DFT (r2SCAN) run on Cu1 Ge2 Hf3 In1 Pt2 in P3m1, (01-12) surface (remark: may be polar) finished: surface energy = 2.00 J/m²
DFT (r2SCAN) run on Be1 Te1 Zr1 in Cmcm finished: shear modulus = 31 GPa, Young's modulus = 74 GPa
DFT (r2SCAN) run on K1 Mn1 O8 W2 in C2/c finished: free energy of adsorbed OH = 1.17 eV, overpotential of oxygen evolution = 0.85 V, free energy of the step from OH to O = 2.08 eV, distance from 1.6 eV of the free energy of the step from OH to O = 0.48 eV
r²SCAN+rVV10 run on chalcopyrite copper aluminum ditelluride finished: mean surface energy of the equilibrium shape = 0.55 J/m², share of the equilibrium shape on its main form of face = 44 %, flatness of the equilibrium shape = 1, elongation of the equilibrium shape = 1.18, sphericity of the equilibrium shape = 0.93, formation energy of a 5 nm particle = -0.276 eV per atom